compound & space group & system & theory & remark & result \\
\hline
TiSi2 & Cmcm & K solute, Δμi ≤ 0 and vacancy E_f ≥ 0 as the only bounds on the rich limits, no limits from other compounds & optB86b-vdW on r²SCAN geometries & the same calculation in r2SCAN missed its lab check & equilibrium Ea for Si-vacancy-assisted diffusion from the ground-state site, Ti-rich 0.29 eV; Si-rich equilibrium activation enthalpy of diffusion via V_Si, with its most stable site as the zero of energy 2.22 eV \\
ZrSi2 & Cmcm & Sn solute, Δμi ≤ 0 and vacancy E_f ≥ 0 as the only bounds on the rich limits, no limits from other compounds & RPBE on r²SCAN geometries & the same calculation in r2SCAN missed its lab check & equilibrium Ea for Si-vacancy-assisted diffusion from the ground-state site, Zr-rich 0.87 eV; Si-rich equilibrium activation enthalpy of diffusion via V_Si, with its most stable site as the zero of energy 1.70 eV \\